La₃ZnIn₂(101̄0) slab (P3̄m1), thickness t = 14.1 Å by r2SCAN+D3(BJ)+SOC => theoretical band gap 0.0 eV
C15 TiCo₂, platinum-for-cobalt substitution, 1 out of 16 by DFT-PBEsol => N(E) within ~0.4 eV of EF 1.403 states/eV per atom
NiCuTe (F4̄3m) by OFR2 (remark: doubtful: it includes the strain energy of another functional's geometry) => ΔEf -0.1 eV atom⁻¹
SnGeIn4Se8 (R3m), neutral Ge-on-Se antisite (next to 3 In and 1 Sn), 28-atom cell by DFT-PBEsol => N(E) within ~0.4 eV of EF 0.204 states/eV per atom
Na2YScSe4 (P2/m) by PET-OMAD-S (machine-learned potential) => bulk modulus 42 GPa
Hf₂Mo₂C₃(110) slab (C2/m), thickness t = 9.0 Å by PET-OMat-S (machine-learned potential) => surface energy 2.5 J/m^2
Cr₂TiHf₂N₅ (R3̄m) by TM => N(E) within ~0.4 eV of EF 0.294 states/eV per atom, spin polarization near the Fermi level -11.43 %, maximum spin magnetic moment on a single atom 2.541 μB
BiIn2SbTe6 (Cm), neutral Cu interstitial, 30-atom cell, from the pure elements by optB88-vdW (remark: doubtful: it includes the strain energy of another functional's geometry) => E_form 0.9 eV
NaAuTe (P6₃/mmc) by PBEsol+D3(BJ) => theoretical E_gap (HOMO-LUMO) 0.000 eV
RbNa₂AuO₂(010) slab (Pnnm), thickness t = 10.1 Å by DFT-HSE06 => surface energy 0.4 J/m^2
Pt3Sn4 (C2/m), (001) surface, 16.2 Å film by DFT-HSE06 (remark: doubtful: it includes the strain energy of another functional's geometry) => surface energy 0.9 J/m^2
BaTiPt (P4/nmm), silver-for-platinum substitution, 1 out of 8 by DFT (LDA) => N(E) within ~0.4 eV of EF 1.126 states/eV per atom
Y₄O (Pm3̄m) by DFT-PBEsol => N(E) within ~0.4 eV of EF 1.095 states/eV per atom
WTiMo₂Se₈ (Cm), nitrogen-for-selenium substitution (site 4 of 8), 1 out of 16 by optB88-vdW (remark: doubtful: the cells may differ in a second way, such as a distortion that only some of them made, so their differences needn't come from the stated change) => N(E) within ~0.4 eV of EF 0.297 states/eV per atom
CeRu2P2 (I4/mmm), (100) surface, 8.0 Å film by DFT-PBEsol => work function φ 3.9 eV
Si3Ge2Sn (I-4m2), (100) surface, 6.0 Å film, hydrogen-capped by WC (remark: doubtful: it includes the strain energy of another functional's geometry) => γ (relative to bulk and molecular H₂) 0.168 J/m^2